Calculated properties

compound, case, functional, remark, result
HN(CH3)2 adsorbed on Al-terminated NiAl(100), -, r2SCAN+rVV10//rev-vdW-DF2, the same calculation in rev-vdW-DF2 missed its lab check on binding energies, harmonic free energy of adsorption at 10 Pa (200 °C) -0.21 eV; harmonic free energy of adsorption at 10 Pa (300 °C) 0.05 eV; harmonic free energy of adsorption at 10 Pa (400 °C) 0.30 eV
an extra Co atom in silicon-rich hydrogenated amorphous silicon nitride (SiN:H) with 13% H, mean over cells' lowest sites, PBEsol on r2SCAN geometries, not checked against measurements; the glass is a bond-switching model; this method may prefer other sites; charge or spin leaves the guest in some cells; inside a band, transition level above valence band (+2/+1) -0.52 eV